First-principles data

PBEsol predicts that HgInPSe (R3m, no. 160) has a V/N of 26.9 Å^3/atom.

r2SCAN predicts that V2Au3 (P4/nmm) (remark: doubtful) has a lowest zone-centre optic mode frequency (negative when imaginary) of 49.87 cm-1.

HSE06 gives a neutral B interstitial in Ca3AuAl3Ge2 (P31m) (27-atom cell, from the pure elements) (remark: doubtful: it includes the strain energy of another functional's geometry) an E_f of 2.30 eV.

PET-OMat-S (machine-learned potential) gives Co3Fe2Ge (P-3m1, no. 164) a lowest zone-centre optic mode frequency (negative when imaginary) of 85.86 cm-1.

r2SCAN predicts that Na2PtSe2 (Cmc21) has a V/N of 22.6 Å^3/atom.

vdW-DF-C09 predicts that Sc_Zr in PbZrO3 (lead zirconium oxide) (Imma, no. 74) (substitution level 1/6) (remark: doubtful: it includes the strain energy of another functional's geometry) has an energy of substitution of 1.87 eV.

PBEsol predicts that ordered Cd0.75Hg0.25S (Pm-3m, no. 221) (remark: doubtful: the cell and its end members may not have kept one structure) has an alloy formation enthalpy from the Fm-3m parent compounds CdS and HgS of 4.170 meV/atom.

r2SCAN predicts that the (11-20) surface plane of PdSbSr (P-6m2, no. 187) (slab thickness = 11.3 Å) has a ⟨dNN⟩ of 2.829 angstrom, a distance between the top and bottom atomic planes of the slab of 9.457 angstrom and a minimum interatomic distance of 2.559 angstrom.

r2SCAN predicts that the (100) surface plane of double perovskite CuIrO6Sr2 (slab thickness = 10.6 Å) (remark: not the ground state; doubtful) has a DOS within ~0.2 eV of EF of 0.300 states/eV per atom and a spin polarization near EF of 29.28 %.

PBEsol gives Mg_W in χ-Co3W (substitution level 1/6) a unit-cell parameter a of 5.042 angstrom, a cell length c of 4.053 angstrom, a mean dopant-site bond length (CN = 12) of 2.551 angstrom and a volume change per atom of 0.060 %.

HSE06 predicts that the (100) surface plane of Ca2SnTe3 (Immm, no. 71) (slab thickness = 8.9 Å) has a calculated minimum direct band gap of 1.289 eV.

PBEsol gives the (10-10) surface plane of Ag2Mg6Pt (P-3m1, no. 164) (slab thickness = 16.2 Å) (remark: doubtful: the cells may differ in a second way, such as a distortion that only some of them made, so their differences needn't come from the stated change) a DOS within ~0.2 eV of EF of 0.419 states/eV per atom.

r2SCAN gives the (100) surface plane of O2Sc2Sn (I4/mmm, no. 139) (slab thickness = 5.3 Å) an E_vac − EF of 3.54 eV.

PBEsol+SOC gives pyrite-type tin(IV) oxide (Pa-3, no. 205) a calculated max. energy gap near EF of 0.865 eV and a calculated highest occupied to lowest unoccupied eigenvalue gap of 0.865 eV. Measurements on SnO2 (tetragonal, P42/mnm) find a band gap of 3.54 eV (300 K).

r2SCAN gives Ba_Rb in F6MgNaRb2 (I4/mmm, no. 139) (substitution level 1/6) an energy of substitution of -7.11 eV.

WC gives Zr3NbC2N2 (R-3m) a DOS within ~0.4 eV of EF of 0.313 states/eV per atom.

HSE06 predicts that V substituting for Sn in chalcopyrite ZnSnAs2 (I-42d) (1 in 8) (remark: doubtful) has a calculated max. energy gap near EF of 0.535 eV. Experiment gives undoped ZnSnAs2 (I-42d) a band gap of 0.7 eV.

MS1 predicts that S_Te (6-fold site) in K2Te3 (dipotassium tritelluride) (Pnma, no. 62) (substitution level 1/24) has a calculated max. energy gap near EF of 0.769 eV and a calculated highest occupied to lowest unoccupied eigenvalue gap of 0.769 eV.

HSE06 gives ordered K1.5Rb0.5Al2As2O (P1, no. 1) a mean K–neighbor distance (12 nearest neighbors) of 3.452 angstrom.

vdW-DF-C09 gives the (11-20) surface plane of Au2BaLaSn2 (P-3m1, no. 164) (slab thickness = 9.6 Å) a DOS within ~0.2 eV of EF of 0.557 states/eV per atom.

r2SCAN predicts that the (110) surface plane of Mo10Ta (C2/m, no. 12) (slab thickness = 12.4 Å) has an E_vac − EF of 3.98 eV.

PBEsol gives F_O (3-fold site) in BiMgO6Rh2 (R3, no. 146) (substitution level 1/24) an energy of substitution of -0.53 eV.

r2SCAN predicts that the (001) surface plane of La2N4W (Fddd, no. 70) (slab thickness = 13.1 Å) has an EA of 3.49 eV.

rMS-RPBEl gives the (010) surface of Ca3Pt4Si2 (C2/m) (4.2 Å film) (remark: doubtful: it includes the strain energy of another functional's geometry) a surface formation energy of 1.00 J/m².

HSE06 predicts that the (100) surface plane of NiPt8 (I4/mmm, no. 139) (slab thickness = 8.2 Å) (remark: doubtful) has a magnetic moment per atom of 0.63 μB per atom.

PBEsol gives AgAl2CuTe4 (I-42m, no. 121) an average electron effective mass of 0.09 m₀.

HSE12s gives AgCa2GaN (P21/m, no. 11) a DOS within ~0.2 eV of EF of 0.261 states/eV per atom.

PBEsol predicts that Co_Fe in FeAsO4 (iron(III) arsenate) (C2, no. 5) (substitution level 1/4) has a total magnetic moment per cell of 1 μB and a maximum site-projected spin moment of 3.683 μB.

MS-B86bl gives a neutral N interstitial in CaHf3N4 (P63/mmc) (48-atom cell) a DOS within ~0.4 eV of EF of 0.207 states/eV per atom.

PBEsol predicts that Ca2CsIO6 (R3, no. 146) has an average electron effective mass of 0.70 m₀.

PBEsol predicts that the (11-20) surface plane of AlBa2Pt (R3m, no. 160) (slab thickness = 8.9 Å) has a DOS within ~0.2 eV of EF of 0.851 states/eV per atom.

r2SCAN predicts that neutral V_Rh in In5Rh2Zn (P42/m, no. 84) (supercell of 32 atoms) has a DOS within ~0.4 eV of EF of 0.275 states/eV per atom.